{"compound": "potassium lead manganese bromide KPb₂MnBr₈", "space_group": "P2/m, no. 10", "method": "r2SCAN+U+rVV10", "total DOS at the Fermi energy calculated with SOC [per eV per atom]": 0.33}
{"compound": "Y₄Pd₃Sn intermetallic", "space_group": "Pmm2, no. 25", "method": "r²SCAN", "total DOS at the Fermi energy calculated with SOC [per eV per atom]": 0.75}
{"compound": "calcium indium antimonide Ca₅In₂Sb", "space_group": "I4/mcm, no. 140", "method": "r²SCAN", "total DOS at the Fermi energy calculated with SOC [per eV per atom]": 0.71}
{"compound": "lanthanum platinum gold antimonide La₂Pt₄AuSb₃", "space_group": "P4̄m2, no. 115", "method": "r²SCAN", "total DOS at the Fermi energy calculated with SOC [per eV per atom]": 0.38}
{"compound": "ordered SnTe₀.₂₅Se₀.₇₅", "space_group": "Pm, no. 6", "method": "r2SCAN+rVV10", "total DOS at the Fermi energy calculated with SOC [per eV per atom]": 0.005}
{"compound": "SrIrPtAl₂ intermetallic", "space_group": "P4/nmm, no. 129", "method": "r²SCAN", "total DOS at the Fermi energy calculated with SOC [per eV per atom]": 0.37}
{"compound": "Ca2Mg3Pt2Ga", "space_group": "Cm", "method": "r²SCAN", "total DOS at the Fermi energy calculated with SOC [per eV per atom]": 0.51}
{"compound": "Mg2Pd2Pt3", "space_group": "C2/m", "method": "r²SCAN", "total DOS at the Fermi energy calculated with SOC [per eV per atom]": 0.59}
{"compound": "Sc2CoPtC", "space_group": "P4/mmm", "method": "r²SCAN", "total DOS at the Fermi energy calculated with SOC [per eV per atom]": 0.45, "atomization energy per atom with SOC [eV/atom]": 5.80}
{"compound": "actinium palladium fluoride AcPd₂F₈", "space_group": "Immm, no. 71", "method": "r²SCAN", "total DOS at the Fermi energy calculated with SOC [per eV per atom]": 0.17}
{"compound": "YPtZn₂Ga intermetallic", "space_group": "Imm2, no. 44", "method": "r²SCAN", "total DOS at the Fermi energy calculated with SOC [per eV per atom]": 0.47}
{"compound": "Hf₂AuAl₃ intermetallic", "space_group": "R3̄m, no. 166", "method": "r²SCAN", "total DOS at the Fermi energy calculated with SOC [per eV per atom]": 0.44}
{"compound": "W3Mo5", "space_group": "Pmm2", "method": "r²SCAN", "total DOS at the Fermi energy calculated with SOC [per eV per atom]": 0.50}
{"compound": "ZrTi₅Ir₆ intermetallic", "space_group": "Immm, no. 71", "method": "r²SCAN", "total DOS at the Fermi energy calculated with SOC [per eV per atom]": 0.63, "atomization energy per atom with SOC [eV/atom]": 6.54}
{"compound": "Ti₆NbPt₅ intermetallic", "space_group": "P2/m, no. 10", "method": "r²SCAN", "total DOS at the Fermi energy calculated with SOC [per eV per atom]": 0.68, "atomization energy per atom with SOC [eV/atom]": 5.82}
{"compound": "SrPd3Pt2", "space_group": "P6/mmm", "method": "r²SCAN", "total DOS at the Fermi energy calculated with SOC [per eV per atom]": 0.84}
{"compound": "Mn₂CuSn₂ intermetallic", "space_group": "Pmma, no. 51", "method": "r²SCAN", "total DOS at the Fermi energy calculated with SOC [per eV per atom]": 0.41}
{"compound": "strontium silver gold germanide Sr₂AgAu₃Ge₄", "space_group": "P4̄m2, no. 115", "method": "r²SCAN", "total DOS at the Fermi energy calculated with SOC [per eV per atom]": 0.35}
{"compound": "ordered Y₃PtSe₁.₅S₀.₅", "space_group": "C2/m, no. 12", "method": "r²SCAN", "total DOS at the Fermi energy calculated with SOC [per eV per atom]": 0.43}
{"compound": "MgHf₂Pd₂ intermetallic", "space_group": "P4/mbm, no. 127", "method": "r²SCAN", "total DOS at the Fermi energy calculated with SOC [per eV per atom]": 0.61}
{"compound": "Fr2AgPbF6", "space_group": "Fm-3m", "method": "r²SCAN", "total DOS at the Fermi energy calculated with SOC [per eV per atom]": 0.16}
{"compound": "AgTeSe₂", "space_group": "I4mm, no. 107", "method": "r²SCAN", "total DOS at the Fermi energy calculated with SOC [per eV per atom]": 0.27}
{"compound": "strontium yttrium telluride SrY₆Te₈", "space_group": "Fm3̄m, no. 225", "method": "r2SCAN+rVV10", "total DOS at the Fermi energy calculated with SOC [per eV per atom]": 0.33}
{"compound": "Hf₂CS MAX phase", "space_group": "P6₃/mmc, no. 194", "method": "r²SCAN", "total DOS at the Fermi energy calculated with SOC [per eV per atom]": 0.15, "atomization energy per atom with SOC [eV/atom]": 7.13}